{"compound": "Sr2HfRuO6", "space_group": "I4/m, no. 87", "system": "uniaxially strained by +1.2% along [110]", "method": "SevenNet-l3i5 (machine-learned potential)", "average volume per atom [Å³/atom]": 13.3}